Zr2Cu3Ga [R-3m] | PBEsol | transverse sound velocity vt of the polycrystalline aggregate 2.792 km/s | θD^el 375.7 K
CsRbLi4BiSb [Pmm2] | PBEsol | transverse sound velocity vt of the polycrystalline aggregate 1.608 km/s | θD^el 169.7 K
orthorhombic MgCdO2 [No. 59] | PBEsol | transverse sound velocity vt of the polycrystalline aggregate 3.399 km/s | θD^el 503.6 K
GaB2P2Sb [P3m1] | BEEF-vdW | transverse sound velocity vt of the polycrystalline aggregate 4.178 km/s | θD^el 532.8 K
Ir4Bi4Se3S [R3] | PET-MAD-S 1.6 (machine-learned potential) | transverse sound velocity vt of the polycrystalline aggregate 2.457 km/s | θD^el 294.6 K
cubic Sc6BCSn2 [No. 225] | PET-OMAD-S (machine-learned potential) | transverse sound velocity vt of the polycrystalline aggregate 4.058 km/s | θD^el 501.0 K
HfGe5N8 [F-43m] | SevenNet-0 (machine-learned potential) | transverse sound velocity vt of the polycrystalline aggregate 3.350 km/s | θD^el 505.5 K
tetragonal GaGe2P [No. 122] | PBEsol | transverse sound velocity vt of the polycrystalline aggregate 3.128 km/s | θD^el 370.3 K
monoclinic Rb2LaYO4 [No. 10] | PBEsol | transverse sound velocity vt of the polycrystalline aggregate 2.840 km/s | θD^el 359.0 K
rhombohedral In3Ga2P3As2 [No. 160] | r²SCAN | transverse sound velocity vt of the polycrystalline aggregate 2.734 km/s | θD^el 311.6 K
tetragonal CsMg2GaSe4 [No. 121] | PBEsol | transverse sound velocity vt of the polycrystalline aggregate 1.753 km/s | θD^el 193.0 K
Hf3ZrZn2N2 [Cm] | PET-OMat-S (machine-learned potential) | transverse sound velocity vt of the polycrystalline aggregate 2.756 km/s | θD^el 363.1 K
MgZn3Se4 [Pm] | HSE06 | transverse sound velocity vt of the polycrystalline aggregate 2.296 km/s | θD^el 265.3 K
wurtzite BeO [No. 186] | PBEsol | transverse sound velocity vt of the polycrystalline aggregate 7.149 km/s | θD^el 1237 K [measured: transverse speed of sound 7.03 km/s (ceramic, sample density 2.84 g/cm3, not fully dense), Debye temperature 1173 K]
monoclinic SrSiNb2O8 [No. 12] | HSE12s | transverse sound velocity vt of the polycrystalline aggregate 2.964 km/s | θD^el 403.4 K
CrMoAu10 [C2/m] | PET-OMat-S (machine-learned potential) | transverse sound velocity vt of the polycrystalline aggregate 1.382 km/s | θD^el 178.8 K